First-principles data

BaVAsO6 (space group P312)
functional: MGGAC
calculated direct band gap: 2.021 eV

carbon ditelluride (space group P42/mnm, no. 136), at 0.5 GPa
functional: TM
remark: doubtful
directionally averaged hole effective mass (harmonic mean): 0.560 m0

C1 Co1 Re1 Si2 Y2 (space group Cm, no. 8)
functional: LDA
remark: doubtful: it includes the strain energy of another functional's geometry
ΔH_f: -0.7 eV atom⁻¹

Fe3GaN (space group Cmcm)
functional: r2SCAN
remark: doubtful
softest optical mode frequency at q = 0 (negative if unstable): 117.2 1/cm

Fe14AlPb (space group Cmmm), on the lattice of Fe14AlGe
functional: HSE06
net magnetic moment μ: 2.4 μB per atom

CdGa2SnAs4 (space group I-42m)
functional: r2SCAN
remark: doubtful: the gap is so narrow that the bands may be inverted
directionally averaged hole effective mass (harmonic mean): 0.049 m0

Bi2 Cs3 Na3 (space group P3m1, no. 156)
functional: HSE06
calculated bandgap: 0.2 eV

F6 Ir1 Na1 Rb1 (space group P312, no. 149)
functional: PBEsol
softest optical mode frequency at q = 0 (negative if unstable): 49.19 1/cm

F4 O2 Rb2 Te1 (space group I4/m, no. 87)
functional: evGW@r2SCAN
photon energy at which the absorption coefficient reaches 10 μm⁻¹: 9.421 eV
optical reflectivity at a wavelength of 589 nm: 2.871 %
real refractive index (589 nm): 1.408
extinction coefficient k at 589 nm: 0.000
real refractive index (193 nm): 1.467
extinction coefficient k at 193 nm: 0.000

silicon dioxide (space group P1, no. 1)
functional: HSE06
remark: doubtful
directionally averaged hole effective mass (harmonic mean): 4.435 m0

MnFe2 (space group Fmmm), +0.8% biaxial strain in the (001) plane
functional: MEAM (force field)
E(ε) − E(0): 1.478 meV per atom
mean in-plane normal stress in the tension-positive convention: 2.440 GPa

Cl4 I2 K2 Te1 (space group I4/mmm, no. 139)
functional: PET-OMat-S (machine-learned potential)
remark: without LO-TO splitting
top zone-centre optical mode: 260 1/cm

Ca1 O6 Se1 Ti1 (space group P312, no. 149)
functional: Hartree-Fock
calculated bandgap: 12.7 eV

GeSiO4 (space group F-43m)
functional: HSE06
crystallographic density D_x: 2.440 g/cc
mean NN distance: 1.621 Å
a: 7.653 Å
mean distance d_avg of the 4 nearest atoms from the Ge site: 1.712 Å

VPtSe3Te (space group C2/m)
functional: PBEsol+DMFT
largest screened d-shell local moment in the paramagnetic phase: 1.485 Bohr magnetons
maximum instantaneous local moment of a d shell: 2.226 Bohr magnetons
quasi-particle mass in units of the bare band mass: 2.849

lithium antimonate (space group R-3c, no. 167)
functional: HSE06
calculated direct band gap: 3.890 eV